r2SCAN molecular dynamics gives the recoil ejection of MoF3S from the surface of monolayer MoS2 decorated with F at 2.9 per nm² (COM kick to MoF3S along the outward normal, E_recoil = 2.295 eV, 1 Mo-S bond to slab, group's Mo at depth 1.57 Å from topmost atom, A_cell = 1.40 nm², T = 0 K, one run) a magnetic moment summed over the atomic spheres of the MoF3S at 37.46 fs of 0.00 μ_B, a magnetic moment summed over the atomic spheres of the MoF3S at 83.23 fs of 0.53 μ_B and a magnetic moment summed over the atomic spheres of the MoF3S at 158.42 fs of 0.96 μ_B.